DFT results

## bare Ge(100)-p(2×2) surface with asymmetric dimers, one impact of a neutral 25 eV Ar atom, incident along the normal, on a line that passes 0.78 Å from Ge 3.0 Å below the top and 1.28 Å from Ge 4.4 Å below the top, slab at 0 K, depths below the host's highest atom, negative above it
r2SCAN molecular dynamics results
remark: one trajectory, not a mean
gain in potential energy (at 39.1 fs): 12.82 eV
gain in potential energy (at 40.9 fs): 13.43 eV
gain in potential energy (at 58.5 fs): 9.54 eV
gain in potential energy (at 102.2 fs): 10.28 eV
gain in potential energy (at 138.3 fs): 12.35 eV
gain in potential energy (at 161.5 fs): 13.72 eV